Computed values

1. pyrochlore Sn2Bi2O7 [#227]: hybrid DFT (HSE06) calculated band-gap energy 3.83 eV; vs experiment: Sn2Bi2O7 (phase not stated): optical gap = 2.75 eV (Tauc plot, hydrothermal powder, UV-vis diffuse reflectance)
2. HgBiCsSe3 [#63]: G0W0 with spin-orbit coupling calculated band-gap energy 1.35 eV
3. Sc6SeO12 [#148]: DFT (r2SCAN) total magnetic moment per atom 0.00 μ_B/atom
4. Bi15SbO24(11-1) [#1]: DFT (r2SCAN) E_surf 0.20 J m⁻²
5. PtSbI [#131]: r2SCAN+rVV10 bulk modulus K 40 GPa
6. SnPt2Y [#194]: DFT (r2SCAN) ρ 12.30 g/cm3, formation energy with respect to competing phases -32 meV per atom, cohesion energy 5.77 eV/atom, density of states at the Fermi energy 0.44 per eV per atom
7. Ga2Mn2Se5(0001) [#164]: r2SCAN+rVV10 E_surf 0.13 J m⁻²
8. ZnY4Te3 [#166]: r2SCAN+rVV10 heat of formation -1.24 eV/atom
9. Si3P4 [I-42m], (001) surface: DFT (r2SCAN) E_surf 0.78 J m⁻²
10. ScYO3 [#73]: evGW0 calculated band-gap energy 6.56 eV; vs experiment: ScYO3 (amorphous): band gap = 6.0 eV (film)
11. Ga2Ca3Ge4O14 [#5], neutral O vacancy defect, oxygen-rich environment: DFT (r2SCAN) formation enthalpy 3.21 eV
12. CuDyOSe [#129]: HSE06 with spin-orbit coupling where it matters, at 300 K (remark: without spin-orbit coupling) m*_DOS,h (HSE06) 2.23 m0
13. ilmenite-type NbLiO3: DFT (r2SCAN) r2SCAN high-frequency relative permittivity 4.15; vs experiment: NbLiO3 (R3c): electronic permittivity = 4.5 (single crystal, at 1060 nm, square of refractive index at 1.06 um)
14. chalcopyrite BeGeAs2: DFT (r2SCAN) ρ 4.85 g/cm3, formation energy with respect to competing phases -65 meV per atom, cohesion energy 3.59 eV/atom
15. Al2S3 [#164]: r2SCAN+rVV10 bulk modulus K 46 GPa
16. Al5Gd3O12 [#230], C at an interstitial site: DFT (r2SCAN) interstitial carbon binding energy -7.00 eV, volume occupied by a single inserted C atom 14.0 Å3, C-induced change in net cell magnetic moment (one atom added) 0.00 μB